DFT results

CuLaS$_2$ (space group P3m1), at 2 GPa by HSE → calculated minimum direct energy gap 2.847 eV
AlGa$_2$PAs$_2$ (space group P3m1), +1.5% biaxial strain in the (0001) plane by r²SCAN → lattice constant a 4.019 Å, lattice constant c 9.634 Å, mass density 4.279 g/cm³, mean nearest-neighbour distance 2.423 Å, shortest Ga–neighbor distance in the first coordination shell 2.376 Å, longest Ga bond length in the first coordination shell 2.461 Å
NaLaOSe (space group P4/nmm) by r²SCAN (remark: doubtful) → hole effective mass m$_h$* harmonically averaged over directions 0.715 m₀
CdBi2HfO6 (space group R3) by r2SCAN-L (remark: doubtful) → hole effective mass m$_h$* harmonically averaged over directions 2.010 m₀